DFT (PBE) gives a two-dimensional crystal of CuSnO2 (uniaxial ΔL/L_0 = +4.5% along the in-plane direction orthogonal to a shortest lattice vector) a strain-induced change in total energy of 8.122 meV atom⁻¹ and a 2D uniaxial stress σ (positive in tension) of 1.846 N/m.
optB88-vdW gives Al5Nb in #182 (+1.6% strain applied along the [0001] axis) a strain-induced change in total energy of 1.061 meV atom⁻¹ and a stress along the uniaxial loading direction (positive for tension) of 1.586 GPa.
PET-OMat-S (machine-learned potential) predicts that Al2Ni3Mn in #123 (-0.75% strain applied along the [100] axis) has a strain-induced change in total energy of 0.052 meV atom⁻¹ and a stress along the uniaxial loading direction (positive for tension) of -0.249 GPa.
PET-OMAD-S (machine-learned potential) predicts that ordered Ta0.25Nb0.75O2 in #65 (sheared by +3.6% between the [010] and [100] axes) has a strain-induced change in total energy of 1.826 meV atom⁻¹ and a shear stress τ of 1.292 GPa.
Stillinger-Weber (force field) gives CdZnSeTe in P3m1 (-0.5% biaxial strain in the (0001) plane) a strain-induced change in total energy of 0.432 meV atom⁻¹ and a mean in-plane normal stress in the tension-positive convention of -0.501 GPa.
SevenNet-0+D3(BJ) (machine-learned potential) predicts that CdHgSTe in P3m1 (+0.5% uniaxial strain along [0001]) has a strain-induced change in total energy of 0.089 meV atom⁻¹ and a stress along the uniaxial loading direction (positive for tension) of 0.185 GPa.
PET-MAD-S 1.6 (machine-learned potential) predicts that HfTaTi2Si4 in #47 (ε_biax = +2% in the (001) plane) has a strain-induced change in total energy of 6.900 meV atom⁻¹ and a mean in-plane normal stress in the tension-positive convention of 3.420 GPa.
PET-OMat-S (machine-learned potential) gives zinc-blende manganese mononitride (ε_biax = -2% in the (110) plane) a strain-induced change in total energy of 5.476 meV atom⁻¹ and a mean in-plane normal stress in the tension-positive convention of -4.660 GPa.
DFT (PBE) predicts that YSi2TaO8 in #119 (+2% uniaxial deformation along [100], cell otherwise fixed) has a strain-induced change in total energy of 4.575 meV atom⁻¹ and a stress along the uniaxial loading direction (positive for tension) of 6.676 GPa.
GFN1-xTB (tight binding) predicts that CuPt-ordered Ga2PAs in R3m (+2.4% uniaxial strain along [0001], other dimensions held) has a strain-induced change in total energy of 4.841 meV atom⁻¹ and a stress along the uniaxial loading direction (positive for tension) of 2.725 GPa.
PET-OMat-S (machine-learned potential) gives Ni7Co2Fe2Mn in #47 (ε_biax = -2% in the (001) plane) a strain-induced change in total energy of 6.252 meV atom⁻¹ and a mean in-plane normal stress in the tension-positive convention of -4.769 GPa.
DFT (PBE) gives ordered PbS0.5Se0.5 in #166 (ε_biax = +0.5% in the (0001) plane) a strain-induced change in total energy of 0.340 meV atom⁻¹ and a mean in-plane normal stress in the tension-positive convention of 0.378 GPa.
DFT (PBE) gives Co3O4 in Fd-3m (-4.5% biaxial strain in the (001) plane) (remark: doubtful) a strain-induced change in total energy of 37.38 meV atom⁻¹.
GFN1-xTB (tight binding) gives ordered Ga0.75Al0.25N in #215 (ε_biax = -2% in the (001) plane) a strain-induced change in total energy of 4.819 meV atom⁻¹ and a mean in-plane normal stress in the tension-positive convention of -3.076 GPa.
PET-OMat-S (machine-learned potential) gives Hf2Dy2O7 pyrochlore (+1% strain applied along the [110] axis) a strain-induced change in total energy of 1.017 meV atom⁻¹ and a stress along the uniaxial loading direction (positive for tension) of 2.448 GPa.
PET-OMAD-S (machine-learned potential) gives MoZrN2 in #164 (ε_biax = -3% in the (0001) plane) a strain-induced change in total energy of 32.53 meV atom⁻¹ and a mean in-plane normal stress in the tension-positive convention of -17.24 GPa.
MS2 predicts that a two-dimensional crystal of germanium carbide (uniaxially strained by +1.6% along a shortest lattice vector, transverse dimensions unchanged) has a strain-induced change in total energy of 5.762 meV atom⁻¹ and a 2D uniaxial stress σ (positive in tension) of 2.579 N/m.
DFT (PBEsol) predicts that K2SnBr6 in P21/c (-1.5% biaxial strain in the (001) plane, other dimensions held) has a strain-induced change in total energy of 1.274 meV atom⁻¹ and a mean in-plane normal stress in the tension-positive convention of -0.382 GPa.
PET-OMat-S (machine-learned potential) gives HfZrO4 in P-4m2 (+1% biaxial strain in the (001) plane) a strain-induced change in total energy of 3.869 meV atom⁻¹ and a mean in-plane normal stress in the tension-positive convention of 5.352 GPa.
DFT (PBE) predicts that AlGa2P2As in #156 (+2% strain applied along the [1-100] axis) has a strain-induced change in total energy of 3.106 meV atom⁻¹ and a stress along the uniaxial loading direction (positive for tension) of 2.313 GPa.
PBE+SOC gives cubic BaSnO3 in Pm-3m (-1.5% uniaxial strain along [001], other dimensions held) a strain-induced change in total energy of 2.971 meV atom⁻¹ and a stress along the uniaxial loading direction (positive for tension) of -4.139 GPa.
MACE-MPA-0 (machine-learned potential) predicts that NbTaHfC3 in #156 (-3% uniaxial deformation along [0001], cell otherwise fixed) has a strain-induced change in total energy of 20.23 meV atom⁻¹ and a stress along the uniaxial loading direction (positive for tension) of -18.96 GPa.
PET-OMat-S+D3(BJ) (machine-learned potential) gives monoclinic GaInO3 (ε_biax = +1.5% in the (001) plane) a strain-induced change in total energy of 4.664 meV atom⁻¹ and a mean in-plane normal stress in the tension-positive convention of 3.874 GPa.
DFT-LDA gives GaB3N2P2 in Imm2 (+1.6% biaxial strain in the (010) plane, other dimensions held) a strain-induced change in total energy of 7.511 meV atom⁻¹ and a mean in-plane normal stress in the tension-positive convention of 5.261 GPa.